[PBEsol] Hf3V2N5 [R-3m]: formation energy per atom = -1.6 eV per atom
[PBE] TiCrP4 [Pnnm]: formation energy per atom = -0.5 eV per atom